PBEsol run on CsAlTe2 (space group No. 140), (101) facet, 13.9 Å thick layer finished: ionization energy = 4.60 eV
HISS+SOC run on NaSnBr3, Cl substituting for Br (next to 3 Na and 3 Sn) in a sheet, 1 in 12 finished: ionization energy = 7.03 eV
LDA run on CdO, (110)-oriented film, t ≈ 11 Å, outermost Cd atoms replaced with Mg finished: ionization energy = 5.06 eV
r2SCAN run on FrNa2Bi, (010)-oriented film, ~8 Å thick, indexed on the ordered crystal's axes, outermost Na replaced by Li finished: ionization energy = 3.29 eV